Computed values

At the r2SCAN level, Si substituting for Ir in L10 VIr (P4/mmm) (1 in 16) shows a substitution energy of -0.12 eV.
At the PBEsol level, the (11-20) surface of V3Cr2Al2 (R-3m) (10.5 Å film) shows a DOS within ~0.2 eV of E_F of 1.008 states/eV per atom, a spin polarization near the Fermi level of 8.24 % and a largest local spin magnetic moment μ_spin of 1.553 μ_B.
At the PBEsol level, Al6Ag6Ca (C2/m) shows a DOS within ~0.4 eV of E_F of 0.293 states/eV per atom.
According to HSE06, Ni5CoMnFe5 (Cm) has a DOS within ~0.4 eV of E_F of 0.287 states/eV per atom, a spin polarization near the Fermi level of -28.40 % and a largest local spin magnetic moment μ_spin of 3.758 μ_B.
At the PET-MAD-S 1.6 (machine-learned potential) level, CaMgInZn4 (I-4m2) shows a mean atomic volume of 19.2 A^3/atom.
According to N12, the Ge_Si defect (site 1 of 2) in NiHf2Si3 (Fmmm) (substitution level 1/18) (remark: doubtful: it includes the strain energy of another functional's geometry) has a substitution energy of 0.80 eV.
According to MACE-MPA-0 (machine-learned potential), Cr4ZnC2P (P-6m2) has a modulus of rigidity (Hill average) of 95.39 GPa, a Young's modulus E in the Hill approximation of 241.2 GPa, a C11 of 291.6 GPa, a C12 of 103.9 GPa, a C13 of 118.2 GPa and a C33 of 271.3 GPa.
According to r2SCAN, the (100) surface of V7Sn (I4/mmm) (6.4 Å film) has a WF of 4.63 eV.
At the vdW-DF-C09 level, eta-AuSn4 (Ccce) (remark: doubtful: it includes the strain energy of another functional's geometry) shows a ΔE_f of -0.10 eV atom⁻¹. As measured, AuSn4 (phase not stated) has a formation enthalpy of -9.25 kcal/mol (298.15 K).
According to LDA, a freestanding sheet of LaGeI (P-3m1) (1-layer) (remark: doubtful) has a WF of 4.42 eV.
According to rev-vdW-DF2, the Cd_In defect (site 2 of 4) in Al3GaIn4N8 (Pm) (substitution level 1/8) (remark: doubtful: it includes the strain energy of another functional's geometry) has a substitution energy of 2.02 eV.
According to LDA, CuCr2C (Pmmn) (remark: doubtful: it includes the strain energy of another functional's geometry) has a ΔE_f of 0.12 eV atom⁻¹.
According to HSE06, a freestanding sheet of CoTeI (P21/m) (1-layer) has an ionization potential (IP) of 5.40 eV.
At the PBEsol level, NbW4Mo (Cmm2) shows a DOS within ~0.2 eV of E_F of 0.432 states/eV per atom.
At the PBEsol level, a (10-10) thin film of Zn2Ni6Ge (ca. 12 Å thick, in the ordered crystal's own setting) shows a DOS within ~0.2 eV of E_F of 0.854 states/eV per atom.
According to HSE06, Co2GaGe (Fm-3m) has a net magnetization of 0.46 μB per atom.